Computed values

Task: estimate the r²SCAN result for orthorhombic SrCa2Ag in Pnma.
Answer: maximum ρλ over the transport axes 34.8 ×10⁻¹⁶ Ω m² and spin polarization of the current 15 %

Q: What does r2SCAN+rVV10 give for monoclinic Ni2TiS3 in P21/m?
A: The maximum ρλ over the transport axes is 319 ×10⁻¹⁶ Ω m².

Task: estimate the r²SCAN result for tetragonal Co5Zn4 in I4/mmm.
Answer: maximum ρλ over the transport axes 11.6 ×10⁻¹⁶ Ω m² and spin polarization of the current 76 %

Task: estimate the r²SCAN result for tetragonal TiWN2 in P4/mmm.
Answer: maximum ρλ over the transport axes 5.37 ×10⁻¹⁶ Ω m²

Task: estimate the r²SCAN result for orthorhombic CaYCu10 in Pmmm.
Answer: maximum ρλ over the transport axes 16.8 ×10⁻¹⁶ Ω m²

Q: What does r²SCAN give for TmFe4Ge2 in P42/mnm?
A: The maximum ρλ over the transport axes is 20.7 ×10⁻¹⁶ Ω m² and the spin polarization of the current is 44 %.

Task: estimate the r²SCAN result for rhombohedral Ba6IrPdAg2 in R3.
Answer: maximum ρλ over the transport axes 40.5 ×10⁻¹⁶ Ω m²

Task: estimate the r²SCAN result for tetragonal Ni7Sn2GeAs2 in I4/mmm.
Answer: maximum ρλ over the transport axes 126 ×10⁻¹⁶ Ω m²

Task: estimate the r²SCAN result for Chevrel-phase PrMo6S8.
Answer: maximum ρλ over the transport axes 86.5 ×10⁻¹⁶ Ω m²

Task: estimate the r²SCAN result for Y2Ti4Si3N3 in C2/c.
Answer: maximum ρλ over the transport axes 35.8 ×10⁻¹⁶ Ω m²

Task: estimate the r²SCAN result for rhombohedral Y3MgNi14 in R3m.
Answer: maximum ρλ over the transport axes 21.3 ×10⁻¹⁶ Ω m² and spin polarization of the current 19 %

Task: estimate the r²SCAN result for triclinic Ni2Rh3Ir2 in P-1.
Answer: maximum ρλ over the transport axes 8.66 ×10⁻¹⁶ Ω m² and spin polarization of the current -21 %

Q: What does r²SCAN give for V4Ru3Pt2 in C2/m?
A: The maximum ρλ over the transport axes is 14.4 ×10⁻¹⁶ Ω m² and the spin polarization of the current is 12 %.

Q: What does r²SCAN give for monoclinic Zr2Ta4Al3C3 in C2/c?
A: The maximum ρλ over the transport axes is 42.1 ×10⁻¹⁶ Ω m².

Task: estimate the r²SCAN result for Nb3V2W4 in P-3m1.
Answer: maximum ρλ over the transport axes 8.61 ×10⁻¹⁶ Ω m²

Q: What does r²SCAN give for tetragonal CaLa2Rh4As3 in P-4m2?
A: The maximum ρλ over the transport axes is 49.6 ×10⁻¹⁶ Ω m².

Task: estimate the r2SCAN+rVV10 result for Ba2Sn2Bi in Cmmm.
Answer: maximum ρλ over the transport axes 49.7 ×10⁻¹⁶ Ω m²

Task: estimate the r²SCAN result for hexagonal HfVB4 in P6/mmm.
Answer: maximum ρλ over the transport axes 11.9 ×10⁻¹⁶ Ω m²

Task: estimate the r²SCAN result for NiRhSn2 in P-3m1.
Answer: maximum ρλ over the transport axes 18.4 ×10⁻¹⁶ Ω m²

Q: What does r²SCAN give for Hf2ZnIn in I4/mmm?
A: The maximum ρλ over the transport axes is 20.1 ×10⁻¹⁶ Ω m².

Q: What does r²SCAN give for tetragonal LaRhCuGa2 in I-4m2?
A: The maximum ρλ over the transport axes is 12.1 ×10⁻¹⁶ Ω m².

Task: estimate the r2SCAN+rVV10 result for orthorhombic In3Se in Cmmm.
Answer: maximum ρλ over the transport axes 18.0 ×10⁻¹⁶ Ω m²

Task: estimate the r²SCAN result for DyMgSn in I4/mmm.
Answer: maximum ρλ over the transport axes 55.5 ×10⁻¹⁶ Ω m²

Task: estimate the r²SCAN result for TiFe14Al in Cmmm.
Answer: maximum ρλ over the transport axes 14.2 ×10⁻¹⁶ Ω m² and spin polarization of the current 48 %

Q: What does r²SCAN give for rhombohedral Ca2MgPt3 in R-3m?
A: The maximum ρλ over the transport axes is 19.6 ×10⁻¹⁶ Ω m².

Task: estimate the r²SCAN result for tetragonal Ga6Al in P4/nbm.
Answer: maximum ρλ over the transport axes 11.5 ×10⁻¹⁶ Ω m²

Q: What does r²SCAN give for tetragonal Sc2TiRu5Si2 in P4/mbm?
A: The maximum ρλ over the transport axes is 19.2 ×10⁻¹⁶ Ω m².

Task: estimate the r²SCAN result for orthorhombic RhPdZnIn in Pmmm.
Answer: maximum ρλ over the transport axes 23.0 ×10⁻¹⁶ Ω m²

Task: estimate the r²SCAN result for orthorhombic Pd5Ga in Cmmm.
Answer: maximum ρλ over the transport axes 14.0 ×10⁻¹⁶ Ω m²

Task: estimate the r²SCAN result for tetragonal Ti2TaRh in P4/mmm.
Answer: maximum ρλ over the transport axes 23.1 ×10⁻¹⁶ Ω m²

Task: estimate the r²SCAN result for Cr2B3 in Cmcm.
Answer: maximum ρλ over the transport axes 28.0 ×10⁻¹⁶ Ω m²

Q: What does r²SCAN give for tetragonal Au2Be in I4/mmm?
A: The maximum ρλ over the transport axes is 8.91 ×10⁻¹⁶ Ω m².